Calculated properties

Compound & Space group & System & Functional & Result \\
\hline
orthorhombic CaGeSe2 & #31 & at 300 kelvin & r²SCAN+rVV10 & v_median of heat carriers along the axis of smallest κ 1.6 km/s; median relaxation time τ of the heat carriers in the most thermally resistive direction 3.0 ps \\
fibrous red elemental phosphorus & #2 & at 300 kelvin & r²SCAN+rVV10 & median group velocity of heat-carrying phonons along the direction of highest thermal conductivity 3.2 km/s; median lifetime of phonons carrying heat along the best-conducting direction 11 ps \\